Calculated properties

compound  symmetry  system  functional  remark  result  observed
ScInGa2Al2N6  Cm  +1% biaxial strain in the (100) plane, other dimensions held  DFT (r2SCAN)  -  computed band-gap energy 2.36 eV  -
Cu2CdPbTe4  I-42m  -  DFT-PBE  -  mean atomic volume 32.1 Å3/atom  -
Ga2Al2N3P  P3m1  -  DFT-PBEsol  doubtful: it includes the strain energy of another functional's geometry  formation energy from the elements -0.83 eV atom⁻¹  -
PtPdNi2Ge4  Pm  +4.5% shear strain between [100] and [010]  DFT (LDA)  -  electronic DOS in a window of about ±0.2 eV centered on the Fermi energy 0.352 states/eV per atom; total energy per atom referenced to zero strain 9.154 meV atom⁻¹; σ_shear 4.572 GPa  -
ordered Sc0.8Ga0.2N  Immm  lattice parameters set to Sc4InN5 values  DFT-PBEsol  -  m_e* 0.30 m0  -
GeScSb3S7  P3m1  uniaxial strain ε = -2% along [0001]  rVV10  -  mean atomic volume 23.4 Å3/atom  -
aluminum arsenide  R-3m  lattice parameters set to AlSb values  revTPSS  -  electronic DOS in a window of about ±0.2 eV centered on the Fermi energy 0.537 states/eV per atom; mean Fermi speed 11.05 10⁵ m/s  -
Cs2YAsSe  P-6m2  +2% equibiaxial strain in (0001), other strain components zero  DFT (LDA)  -  total energy per atom referenced to zero strain 7.654 meV atom⁻¹; average in-plane normal stress (+ tensile, − compressive) 1.569 GPa  -
cesium tin(IV) iodide  Fm-3m  +1.5% equibiaxial strain in (001), other strain components zero  PET-MAD-S 1.6 (machine-learned potential)  without LO-TO splitting  maximum zone-center phonon frequency (no LO-TO splitting) 158 cm-1  -
ordered Sc0.5Ga0.5N  R-3m  -  DFT-PBE  -  minimum optical phonon frequency ω_min at the Γ point (imaginary modes negative) 124.6 cm-1; mean high-frequency relative permittivity 9.085  -
Sr2GaMnO5F  Pmmm  strained +4.5% in shear between [100] and [001]  DFT-PBEsol  not the ground state  magnetization M 0.30 μB/atom  -
ordered Ge0.5Si0.5O2  Cmmm  -1% (001) biaxial strain  DFT-PBEsol  -  longest Si bond length in the first coordination shell 1.802 angstrom; strain perpendicular to the (001) plane 0.604 %  -
MnCoNi2  Pmmm  uniaxial strain ε = -3.6% along [100]  DFT-PBEsol  -  electronic DOS in a window of about ±0.4 eV centered on the Fermi energy 1.303 states/eV per atom; highest spin magnetic moment among all atomic sites 2.706 μ_B; uniaxial tensile stress (negative in compression) -12.25 GPa  -
NbWMoSi6  Fmm2  +1.2% biaxial strain in the (001) plane  DFT (r2SCAN)  -  cell parameter a 4.623 angstrom; lattice parameter b 8.021 angstrom; length of lattice vector c 13.65 angstrom; density 7.101 g/cm3; mean nearest-neighbour (NN) spacing 2.621 angstrom; shortest Nb–neighbor distance in the first coordination shell 2.644 angstrom  -
TaSi4Ge5  I-4m2  -  DFT-PBEsol  -  formation energy from the elements 0.31 eV atom⁻¹  -
WMoN2  Pmm2  -0.75% uniaxial strain along [100]  DFT (r2SCAN)  -  cell parameter a 2.839 angstrom; lattice parameter b 2.878 angstrom; length of lattice vector c 4.973 angstrom; density 12.58 g/cm3; mean nearest-neighbour (NN) spacing 2.170 angstrom; shortest W–neighbor distance in the first coordination shell 2.156 angstrom  -
Sr2TiSnO6  P4/mmm  P = 3 GPa  DFT-PBEsol  -  mean atomic volume 12.4 Å3/atom  -
PdFe  Pm-3m  -  DFT-PBE  -  electronic DOS in a window of about ±0.2 eV centered on the Fermi energy 1.433 states/eV per atom; mean Fermi speed 2.832 10⁵ m/s; spin polarization near E_F -83.40 %; highest spin magnetic moment among all atomic sites 3.099 μ_B  PdFe (CuAu (L1_0) type, ordered, P4/mmm): ordered moment 2.9 μB (for Fe, extrapolated to 0 K, neutron diffraction and magnetization)
Al2CS  P3m1  -  DFT-PBEsol  without LO-TO splitting  maximum zone-center phonon frequency (no LO-TO splitting) 727 cm-1  -
ordered W0.5Mo0.5  Cmme  -  CHGNet 0.3.0 (machine-learned potential)  -  mean atomic volume 16.1 Å3/atom  -
ordered Ga0.5Al0.5As0.25Sb0.75  R3m  uniaxial strain ε = -1.5% along [0001]  DFT (LDA)  -  m_e* 0.16 m0  -
Bi2RuFeO6  R3  +1% (0001) biaxial strain  DFT-PBEsol  -  strain perpendicular to the (0001) plane -1.735 %  -
Sr2IrNiO6  I4/m  P = 16 GPa  DFT-PBE  doubtful  ΔV/V_0 -8.986 %  -
ZrO2  P42/nmc  +1.2% biaxial strain in the (001) plane  DFT-PBEsol  -  total energy per atom referenced to zero strain 5.338 meV atom⁻¹; average in-plane normal stress (+ tensile, − compressive) 6.576 GPa  -